First-principles data

Compound	Space group	Functional	Result
ScCr(BO3)2	R-3, No. 148	r2SCAN+U	ab-plane hole mass 3.0 mₑ; hole effective mass along [001] 1.7 mₑ
Sr2CuAu2	C2/m, No. 12	r²SCAN	nearest-neighbour bond length d(Cu–Au) 2.56 Å; nearest-neighbour bond length d(Sr–Au) 3.17 Å; nearest-neighbour bond length d(Sr–Cu) 3.24 Å
Sr5YS6	C2/m	r2SCAN+rVV10	reflectance at a wavelength of 450 nm 12 %; reflectance at a wavelength of 550 nm 9 %; reflectance at a wavelength of 633 nm 7 %; reflectance at a wavelength of 650 nm 6 %
Nb2RhIr5	Pbam, No. 55	r²SCAN	electric field gradient Vzz at Nb 0.37 ×10²¹ V/m²; electric field gradient asymmetry η at the niobium nucleus 0.93; Nb quadrupolar coupling magnitude 2.89 MHz; highest nuclear quadrupole resonance frequency of niobium 0.446 MHz